Computed values

Q: What does DFT-LDA give for Sb substituting for Ge (site 1 of 4) in Ge4SSe3 (Pm) (25% Sb)?
A: The computed gap between filled and empty levels is 0.000 eV.

Q: What does WC give for the (100) D022 Ni₃V surface (I4/mmm) (7.1 Å thick)?
A: The density of states within about 0.2 eV of the Fermi level is 1.252 states/eV per atom.

Task: estimate the PBEsol+D3 result for the (112̄0) AlGaInAs₃ surface (P3m1) (4.2 Å thick) (remark: doubtful: it includes the strain energy of another functional's geometry).
Answer: surface energy 0.66 J/m2

Task: estimate the DFT-LDA result for Zn₂Mg₂S₃Se (P3m1).
Answer: computed smallest direct gap 1.669 eV

Q: What does GGA-PBEsol give for the Ga_Ge defect in GeSi₂N₄ (Cc) (substituted fraction x = 1/4)?
A: The lattice constant a is 6.541 Å, the lattice constant b is 9.363 Å, the lattice constant c is 5.692 Å, the mean distance from the doped site to its 4 nearest neighbours is 1.889 Å and the change in volume per atom is 0.754 %.

Q: What does SevenNet-l3i5 (machine-learned potential) give for Hf₂SnGeO₈ (P2)?
A: The volume is 11.6 Å³/atom.

Task: estimate the r2SCAN+D3(BJ)-ATM result for the (010) Ta₂O₅ surface (Cmmm) (6.5 Å thick).
Answer: electron affinity 3.47 eV
Experimentally, Ta2O5 (phase not stated) has an electron affinity of 3.3 eV.

Task: estimate the DFT-LDA result for Co3NiSi8 (Pm-3m) (remark: doubtful).
Answer: density of states within about 0.4 eV of the Fermi level 0.303 states/eV per atom

Task: estimate the GGA-PBE result for the Pb_Ti defect in TiZrN₂ (R3̄m) (substituted fraction x = 1/7) (remark: doubtful: it includes the strain energy of another functional's geometry).
Answer: substitution energy 7.92 eV

Task: estimate the AM05 result for the (112̄0) NbZrN₂ surface (P6̄m2) (9.1 Å thick).
Answer: work function 3.22 eV

Q: What does r2SCAN+rVV10 give for a 2D sheet of SnGeSb₄Se₈ (C2/m) (2 monolayers)?
A: The electron affinity is 4.94 eV.

Task: estimate the MACE-MPA-0 (machine-learned potential) result for NiIrSi₂ (Pmn2₁).
Answer: bulk modulus 191 GPa

Q: What does DFT-LDA give for a neutral Al-on-Ti antisite (site 3 of 3) in Ti5Al2C3 (R-3m) (40-atom cell, from the pure elements)?
A: The defect formation energy is 1.78 eV.

Q: What does HSE06@PBE give for C (Fd3̄m)?
A: The computed band gap is 5.25 eV.
When it is measured, the band gap is 5.47 eV (diamond II).

Task: estimate the DFT-LDA result for the (010) SnSiO₄ surface (Cmmm) (6.4 Å thick).
Answer: electron affinity 6.23 eV

Q: What does GGA-PBE give for AgCa₃ (Pm3̄m)?
A: The density is 2.919 g/cm³, the mean distance to the nearest neighbour is 3.580 Å, the lattice constant a is 5.062 Å, the mean distance from Ca to its 12 nearest neighbours is 3.580 Å and the mean distance from Ag to its 12 nearest neighbours is 3.580 Å.